Computed values

transition-state theory on r²SCAN+rVV10 predicts that the reaction [C4H9S]* + HfCp(OMe)3 → OMe* + [C4H9S]Hf(C5H5)(OMe)2 (HfCp(OMe)3 = (cyclopentadienyl)trimethoxohafnium) at a full inhibitor layer of butanethiol (bound by BuSH + OH* → C4H9S* + H2O; 3.3 per nm²) on amorphous HfO2 with 6.7 OH per nm² (1.19 nm² cell, gas at 10 Pa) (remark: not checked against measurements; from a constrained structure, not a true saddle; in the adsorbed product the ligand only bridges to the surface; one patch of a glass that a learned potential made; with estimated vibrations) has a log10(k_rev/s⁻¹) at 250 °C of 11.8.

optB88-vdW//r²SCAN+rVV10 gives the reaction Cu(hfac)2 → C10HCuF12O4* + H* (by C-H scission; Cu(hfac)2 = bis(hexafluoroacetylacetonato)copper) on Ru(0001) (clean surface) (lateral cell area: 1.57 nm²) (remark: not checked against measurements) a ΔE_rxn (separated reactants → adsorbed products) of -4.41 eV.